Calculated properties

Formula	Space group	System	Theory	Remark	Result
AlGa3O6	R3, rhombohedral	-	MACE-MPA-0 (machine-learned potential)	-	volume per atom 9.6 A^3/atom
Al3In5P7As	Cm, monoclinic	(001) in-plane biaxial strain of +1.5%	GLLB-SC	-	theoretical energy band gap 2.29 eV
InAu4	P-6m2, hexagonal	-	PBEsol	-	mass density 16.62 g/cm^3; mean nearest-neighbour (NN) spacing 2.874 Å; lattice constant a 3.007 Å; unit-cell parameter c 23.04 Å; avg. NN distance at the Au site (12 neighbors) 2.940 Å
SrAl2HfO6	P4/mmm	-	r2SCAN	-	theoretical energy band gap 2.56 eV
ilmenite-type sodium bismuthate(V)	-	-	PBEsol	doubtful	mh* (harmonic average over directions) 4.544 m_e
Mn3CsP5O19	Cm, monoclinic	-	r2SCAN	-	largest local spin magnetic moment μ_spin 2.860 μB
GeTe (germanium monotelluride)	-	sheet, biaxial strain ε∥ = -1%	r2SCAN	-	ionization potential 4.17 eV
InAgK4H8	Cmmm, orthorhombic	-	PET-OMAD-S (machine-learned potential)	-	ΔEf 0.01 eV/atom
Al2NP	P3m1, trigonal	at 10 GPa	r2SCAN	-	volume per atom 13.9 A^3/atom
WTiC	Pna21	-	PBEsol	doubtful: it includes the strain energy of another functional's geometry	ΔEf -0.52 eV/atom
Sn3SiGe4	P-43m	-	MACE-MPA-0 (machine-learned potential)	-	volume per atom 26.8 A^3/atom
SnCdCs2Br5Cl	Amm2, orthorhombic	at 6 GPa	HSE06@PBE	-	theoretical energy band gap 0.62 eV
PdP6H12O4	C2/m, monoclinic	-	rev-vdW-DF2	-	volume per atom 13.1 A^3/atom
CaPbTi2O6	P4/mmm	-	MACE-MPA-0 (machine-learned potential)	-	volume per atom 12.1 A^3/atom
SnSiO4	C2/m, monoclinic	-	SevenNet-l3i5 (machine-learned potential)	-	G_Hill 102.4 GPa; Hill Young's modulus EH 259.1 GPa; maximum zone-centre vibrational frequency of the computational cell 848.5 cm^-1; configurational energy (Pmn21 ordering taken as zero) -3.477 meV atom⁻¹
NbWS2Se2	P3m1, trigonal	(0001) in-plane biaxial strain of +0.8%	LDA	-	theoretical energy band gap 0.00 eV